Compound; Space group; Theory; Remark; Energy of formation [eV per atom]
cubic Ba2ErTaO6; #225; MACE-MPA-0 (machine-learned potential); -; -3.34
triclinic Sn4Ge2Si3C3; #1; HSE; -; 0.69
cubic Nb6MoPt; #200; vdW-DF-cx; -; -0.21
rhombohedral CdMn2TiO6; #146; HSE; -; -2.09
AuPbCl3; Pm; GGA-PBEsol; -; -0.70
rhombohedral CaB2GeO6; #148; RPA@r2SCAN; -; -2.64
CuInSb; Fmmm; LDA; doubtful: it includes the strain energy of another functional's geometry; 0.09
tetragonal Zr2Ti2PbP; #107; MACE-MPA-0 (machine-learned potential); -; -0.63
VHg2; I4/mmm; r²SCAN; doubtful: it relaxed to a cell whose proportions differ from the given one's by over 8%; 0.22
rhombohedral Ga2SnI6; #146; SCAN+rVV10; -; -0.72
CaCdBr2; R-3m; LDA; -; -1.48
tetragonal Nb7Mo; #139; HSE; doubtful: it includes the strain energy of another functional's geometry; -0.02